Simulation summary

- chlorine substituted for silicon at the (011) twin boundary in C54-structured TiSi2, replacing Si at 2.0 Å from the GB plane, one solute per 1.13 nm² of boundary, axes chosen so that a < b < c: r2SCAN (remark: not checked against measurements) segregation energy from a substitutional site in bulk TiSi2 (negative if bound) -0.11 eV
- Si substituting for Ti at the coincidence interface of C54 TiSi2(001) with Si-terminated 3C-SiC(111), one antisite atom per 0.59 nm², matched at 3:7 surface cells, rotated by 10.7°, SiC strained by 1.6% and 1%, with a the shortest axis and c the longest: RPBE (remark: not checked against measurements; an idealized interface, with no sites tried inside the SiC; the antisite atom relaxes over 1 Å off that site) segregation energy from a substitutional site in bulk TiSi2 (negative if bound) (most stable site) -2.31 eV
- Cl substituting for Ti at the coincidence interface of C54 TiSi2(001) with two sheets of graphene, one solute atom per 0.59 nm², matched at 1:4 surface cells, rotated by 0.1°, graphene strained by -2.8% and -3.4%, with a the shortest axis and c the longest: RPBE+D4 (remark: not checked against measurements; an idealized interface, with no sites tried inside the graphene; the solute relaxes over 1 Å off that site) segregation energy from a substitutional site in bulk TiSi2 (negative if bound) (most stable site) -5.26 eV
- S substituting for Ti at the coincidence interface of C54 TiSi2(001) with Ti-terminated TiN(111), 1 solute atom/1.38 nm², supercell matching 7:19 surface cells, rotation θ = 4.2°, ε(TiN) = -3.1%, -3.6%, with a < b < c: PBEsol (remark: not checked against measurements; an idealized interface, with no sites tried inside the TiN; the host has moments that may be an artifact; the interface was relaxed in a higher electronic state) segregation energy from a substitutional site in bulk TiSi2 (negative if bound) (most stable site) -3.21 eV